DFT results

BiSbTe3 in Cm, Cm site ordering, fraction of unlike pairs = 48%
functional: PET-OMat-S+D3(BJ) (machine-learned potential)
average volume per atom: 33.0 A^3/atom

W2Si in Ibam
functional: DFT-PBE
heat of formation: -0.14 eV/atom